[LC-ωPBE + transition-state theory with a kT/h prefactor] O₂Si≡Si• centre near the SiO₂/Si(111) interface, 1.4 Å into the amorphous SiO2 from interface 1, total charge 0, reaction: Si• + HF → Si-F + H (remark: one path at one site in one model; the released atom ends up bonded, not free; not checked against measurements): lg(k_f/s⁻¹), ZPE-corrected, at 125 °C = 8.7, lg(k_f/s⁻¹), ZPE-corrected, at 400 °C = 10.6
[LC-ωPBE + transition-state theory with a kT/h prefactor] near-interface C dangling bond backed by three Si, SiO₂ on 4H-SiC(11̄00), 1.2 Å into the 4H-SiC from interface 2, total charge 0, reaction: C• + H2 → C-H + H (remark: one path at one site in one model; the same calculation in HSE06 missed its lab check): lg(k_f/s⁻¹), ZPE-corrected, at 125 °C = 2.6, lg(k_f/s⁻¹), ZPE-corrected, at 400 °C = 7.1, log10(k_rev/s⁻¹) with zero-point energy correction at 125 °C = 3.0, log10(k_rev/s⁻¹) with zero-point energy correction at 400 °C = 7.3